| Compound | System | Theory | Result |
|---|---|---|---|
| [Fe(C2H8N2)(H2O)4]²⁺(aq) | octahedral, quintet, ligand bound by 2 amine N; ligand, in any protonation state: ethylenediamine | ωB97M-V/SMD//B3LYP-D4 with no outer waters | HOMO energy -8.653 eV; LUMO energy (may be a diffuse state) 0.462 eV; continuum solvation energy -835.0 kJ/mol; dipole moment (about the center of mass) 2.60 D |
| [Co(NH3)5(H2O)]²⁺(aq) | octahedral, quartet | ωB97M-V/SMD//B3LYP-D4 with no outer waters | HOMO energy -9.090 eV; LUMO energy (may be a diffuse state) 0.657 eV; continuum solvation energy -794.9 kJ/mol; dipole moment (about the center of mass) 1.88 D |
| [Ru(C6H4NO2)(H2O)4]²⁺(aq) | octahedral, doublet, ligand bound by 1 carboxyl O and 1 ring N; ligand, in any protonation state: picolinate | ωB97M-V/SMD//B3LYP-D4 with no outer waters | HOMO energy -10.054 eV; LUMO energy (may be a diffuse state) -1.448 eV; continuum solvation energy -952.4 kJ/mol; dipole moment (about the center of mass) 20.55 D |
| [Hf(C2H5O2)(OH)3(H2O)] in aqueous solution | distorted octahedral, singlet, ligand bound by 1 alcohol O and 1 alcohol OH, protonated at coordinated alcohol O; ligand, in any protonation state: ethylene glycol | ωB97M-V/SMD//B3LYP-D4 with no outer waters | HOMO energy -9.891 eV; LUMO energy (may be a diffuse state) 0.705 eV; continuum solvation energy -180.3 kJ/mol; dipole moment 14.64 D |
| aqueous [Fe(NO3)2(H2O)4]⁺ ion | octahedral, sextet, ligand bound by 2 O; ligand, in any protonation state: nitrate | ωB97M-V/SMD//B3LYP-D4 with no outer waters | HOMO energy -11.056 eV; LUMO energy (may be a diffuse state) -2.339 eV; continuum solvation energy -457.0 kJ/mol; dipole moment (about the center of mass) 21.57 D |
| [TiF2(OH)3(H2O)]⁻ anion in water | distorted octahedral, singlet | ωB97M-V/SMD//B3LYP-D4 with no outer waters | HOMO energy -10.556 eV; LUMO energy (may be a diffuse state) 0.734 eV; continuum solvation energy -322.2 kJ/mol; dipole moment (about the center of mass) 8.08 D |
| aqueous [Ca(NH3)(OH)(H2O)4]⁺ | octahedral, singlet | ωB97M-V/SMD//B3LYP-D4 with no outer waters | HOMO energy -9.951 eV; LUMO energy (may be a diffuse state) 0.402 eV; continuum solvation energy -328.0 kJ/mol; dipole moment (about the center of mass) 9.79 D |
| aqueous [CrO2F3]⁻ | trigonal bipyramidal, singlet | ωB97M-V/SMD//B3LYP-D4 with no outer waters | HOMO energy -11.878 eV; LUMO energy (may be a diffuse state) -1.862 eV; continuum solvation energy -221.3 kJ/mol; dipole moment (about the center of mass) 1.71 D |
| [Mg(C6H4O2)(H2O)4] in aqueous solution | octahedral, singlet, ligand bound by 2 phenolic O; ligand, in any protonation state: catecholate | ωB97M-V/SMD//B3LYP-D4 with no outer waters | HOMO energy -6.894 eV; LUMO energy (may be a diffuse state) 0.529 eV; continuum solvation energy -242.5 kJ/mol; dipole moment 18.40 D |
| [AgCl(H2O)2] in aqueous solution | distorted T-shaped, singlet | ωB97M-V/SMD//B3LYP-D4 with no outer waters | HOMO energy -9.413 eV; LUMO energy (may be a diffuse state) 0.415 eV; continuum solvation energy -122.5 kJ/mol; dipole moment 13.39 D |
| [TiF(H2O)5]²⁺(aq) | octahedral, doublet | ωB97M-V/SMD//B3LYP-D4 with no outer waters | HOMO energy -9.443 eV; LUMO energy (may be a diffuse state) 0.315 eV; continuum solvation energy -1026.8 kJ/mol; dipole moment (about the center of mass) 13.45 D |
| aqueous [Sn(H3SiO4)(H2O)4]⁺ ion | roughly square pyramidal, singlet, ligand bound by 1 O, protonated at O ×3; ligand, in any protonation state: silicate | ωB97M-V/SMD//B3LYP-D4 with no outer waters | HOMO energy -9.800 eV; LUMO energy (may be a diffuse state) 0.534 eV; continuum solvation energy -366.3 kJ/mol; dipole moment (about the center of mass) 13.26 D |
| aqueous CH4S | singlet; ligand, in any protonation state: methanethiolate | ωB97M-V/SMD//B3LYP-D4 with no outer waters | HOMO energy -9.035 eV; LUMO energy (may be a diffuse state) 1.089 eV; continuum solvation energy -4.1 kJ/mol; dipole moment 2.09 D |
| [Co(C6H4O2)(H2O)4] in aqueous solution | octahedral, quartet, ligand bound by 2 phenolic O; ligand, in any protonation state: catecholate | ωB97M-V/SMD//B3LYP-D4 with no outer waters | HOMO energy -6.999 eV; LUMO energy (may be a diffuse state) 0.555 eV; continuum solvation energy -255.3 kJ/mol; dipole moment 19.25 D |
| aqueous [In(HO2)(OH)(H2O)4]⁺ ion | octahedral, singlet, ligand bound by 1 O, protonated at O; ligand, in any protonation state: peroxide | ωB97M-V/SMD//B3LYP-D4 with no outer waters | HOMO energy -9.856 eV; LUMO energy (may be a diffuse state) 0.139 eV; continuum solvation energy -381.6 kJ/mol; dipole moment (about the center of mass) 4.92 D |
| [CdF4]²⁻ dianion in the aqueous phase | tetrahedral, singlet | ωB97M-V/SMD//B3LYP-D4 with no outer waters | HOMO energy -10.888 eV; LUMO energy (may be a diffuse state) 0.705 eV; continuum solvation energy -848.5 kJ/mol; dipole moment (about the center of mass) 0.02 D |